Calculated properties

r²SCAN on HSE06 geometries run on GaN, complex of Fe substituting for Ga and Sn substituting for Ga, charge +1, spin 5/2, about Cs symmetry, nucleus: Fe with 4 N at 1.95 to 1.99 Å, part of the defect and with the most spin (remark: transition-metal guests' couplings missed their lab check; the orbital term is left out, and may be large) finished: ⁵⁷Fe isotropic HFC constant = -10.7 MHz, anisotropic ⁵⁷Fe hyperfine coupling constant b (A∥ = a + 2b) = 0.05 MHz